DFT results

| compound | space group | method | result |
|---|---|---|---|
| Hf3CaNa2O8 | R3m | DFT-r2SCAN | binding energy per atom relative to free atoms (SOC included) 6.46 eV atom⁻¹ |
| NH4ZnBr3 | P1 | r2SCAN+rVV10 | density of states effective mass for electrons 0.39 m₀; effective conduction band density of states (300 K) 6.1e+18 per cm³; gap to the next-higher conduction band 0.81 eV; m_h 5.0 m₀; valence-band density-of-states effective mass 4.7 m₀; valence band effective density of states N_v at 300 K 2.6e+20 per cm³ |
| Ce3N4 | R-3m | DFT-r2SCAN | formation energy -1.58 eV atom⁻¹ |
| CuMnBaAs2 | I-4m2 | DFT-r2SCAN | average interband contribution to Im(ε) in the 800–2500 nm range 9.0 |
| Al2Co2La2C | C2/m | DFT-r2SCAN | volume per atom 19.0 Å³/atom |
| ZnCuRhSc | F-43m | DFT-r2SCAN | Sc-3d N(E_F) per eV per Sc atom 0.69; Rh-4d N(E_F) per eV per Rh atom 0.52; Cu-3d N(E_F) per eV per Cu atom 0.10; Zn-3d N(E_F) per eV per Zn atom 0.010 |
| AgBi2IrO6 | R3 | DFT-r2SCAN | shortest Ir–O distance 1.98 angstrom; shortest Ag–O distance 2.26 angstrom; shortest Bi–O distance 2.31 angstrom |
| GaZr4C2S | P-6m2 | DFT-r2SCAN | formation energy -1.19 eV atom⁻¹ |
| C10H8B2N4F4 | C2/m | r2SCAN+rVV10 | density of states effective mass for electrons 1.7 m₀; effective conduction band density of states (300 K) 5.3e+19 per cm³; gap to the next-higher conduction band 1.77 eV; m_h 1.6 m₀; valence-band density-of-states effective mass 1.9 m₀; valence band effective density of states N_v at 300 K 6.4e+19 per cm³ |
| NpLa3Cs4S8 | R-3m | r2SCAN+rVV10 | V_zz at the La nucleus 6.84 ×10²¹ V/m²; La quadrupolar asymmetry parameter η_Q 0.14; absolute value of eQV_zz/h at the lanthanum nucleus 34.1 MHz; maximum lanthanum nuclear quadrupole resonance (NQR) frequency 7.29 MHz |
| InMnYS3 | Cmcm | DFT-r2SCAN | average volume of yttrium atoms by Bader partitioning 14.4 Å³; average volume of manganese atoms by Bader partitioning 12.7 Å³; average volume of indium atoms by Bader partitioning 29.4 Å³; average volume of sulfur atoms by Bader partitioning 30.6 Å³ |
| BiPbLiF8 | I-4 | DFT-r2SCAN | V_zz at the Li nucleus 0.10 ×10²¹ V/m²; Li quadrupolar asymmetry parameter η_Q 0.00; absolute value of eQV_zz/h at the lithium nucleus 0.097 MHz; maximum lithium nuclear quadrupole resonance (NQR) frequency 0.048 MHz; V_zz at the Pb nucleus 9.91 ×10²¹ V/m²; Pb quadrupolar asymmetry parameter η_Q 0.00 |
| AcCs3O3 | Imma | r2SCAN+rVV10 | valence-band separation E_v1 − E_v2 0.08 eV |
| WNbB3 | Cmcm | DFT-r2SCAN | Fermi-level density of states 0.31 per eV per atom |
| Ca2ScGaS5 | Cmc21 | r2SCAN shifted to the HSE06 gap | refractive index n (λ → ∞) 2.38; high-frequency dielectric constant 5.67; index of refraction n for 589 nm light 2.51; zero-frequency electronic birefringence Δn(0) 0.042; birefringence Δn at 589 nm 0.060; constringence 14 |
| CuLiCs2Cl4 | Fddd | r2SCAN+rVV10 | valence-band separation E_v1 − E_v2 0.00 eV |
| Sr2AgAu3In4 | P-4m2 | DFT-r2SCAN | average volume of strontium atoms by Bader partitioning 20.6 Å³; average volume of silver atoms by Bader partitioning 24.3 Å³; average volume of gold atoms by Bader partitioning 30.3 Å³; average volume of indium atoms by Bader partitioning 23.3 Å³ |
| HgIn4I2Br2 | C2/m | r2SCAN+rVV10 | volume per atom 33.7 Å³/atom |
| FePCl8 | Pbcm | r2SCAN+U+rVV10 | effective hole mass parallel to a 1.6 m₀ |
| Cu2CaBS4 | I-42m | DFT-r2SCAN | average volume of calcium atoms by Bader partitioning 13.1 Å³; average volume of copper atoms by Bader partitioning 13.2 Å³; average volume of boron atoms by Bader partitioning 3.5 Å³; average volume of sulfur atoms by Bader partitioning 22.6 Å³ |
| ordered Mg0.75Hg0.25Se | Pmn2_1 | r2SCAN+SOC | SOC-induced valence-band spin splitting 0.00 meV; valence-band spin-splitting coefficient α 0.06 eV Å; conduction band spin-splitting energy 0.00 meV |
| Sc3PuS6 | P21/m | DFT-r2SCAN | shortest Sc–S distance 2.51 angstrom; shortest Pu–S distance 2.83 angstrom |
| AgBiW2O8 | I-4 | DFT-r2SCAN | formation energy relative to the convex hull 11 meV/atom; atomisation energy per atom 5.52 eV atom⁻¹; calculated density 8.34 g/cm^3; DFT+SOC formation energy -1.816 eV atom⁻¹ |
| PtPdNbTa | P4mm | DFT-r2SCAN | bulk modulus B_0 223 GPa |
| AgNpBr5 | C2/c | DFT-HSE06 | theoretical bandgap energy 2.39 eV |
| AuPtSr2 | Amm2 | DFT-r2SCAN | elastic constant C11 77.1 GPa; elastic constant C12 38.9 GPa; elastic constant C13 42.1 GPa; elastic constant C22 70.5 GPa; elastic constant C23 30.9 GPa; elastic constant C33 84.7 GPa |
| SrCuAlSi2 | I-4m2 | DFT-r2SCAN | plasma energy 3.41 eV; rms electron group velocity at E_F 6.89 ×10⁵ m/s; figure of merit ρ_0λ 30.8 ×10⁻¹⁶ Ω m²; minimum plasma energy ħω_p 2.89 eV; Drude plasma energy (maximum over directions) 3.64 eV; best-axis ρλ 28.3 ×10⁻¹⁶ Ω m² |
| CrBiCsCl6 | C2 | r2SCAN+U+rVV10 | shortest Cr–Cl distance 2.40 angstrom; shortest Bi–Cl distance 2.64 angstrom; shortest Cs–Cl distance 3.41 angstrom |
| NaY(SO4)2 | P21/m | r2SCAN shifted to the HSE06 gap | lowest photon energy with direct absorption coefficient α_dir ≥ 1 μm⁻¹ 7.55 eV; theoretical onset energy in excess of the band gap E_g 0.15 eV; lowest photon energy with direct absorption coefficient α_dir ≥ 10 μm⁻¹ 7.73 eV; direct absorption coefficient at 589 nm 0.00 per μm; maximum theoretical PV efficiency for a 0.5-micrometer-thick absorber (direct absorption only) 0.0 % |
| Sr3Ba2Si4 | P2_1/c | DFT-r2SCAN | elastic constant C11 60.2 GPa; elastic constant C12 26.7 GPa; elastic constant C13 24.5 GPa; elastic constant C22 59.1 GPa; elastic constant C23 23.4 GPa; elastic constant C33 44.8 GPa |
| InAu3Ge | P2_1/m | DFT-r2SCAN | formation energy -0.02 eV atom⁻¹ |
| PdRh9Mn2 | P4/mmm | DFT-r2SCAN | shear modulus G 117 GPa; Young modulus 300 GPa; Poisson ratio (ν) 0.28; calculated density 11.4 g/cm^3; B 227 GPa; elastic anisotropy index Aᵁ 0.60 |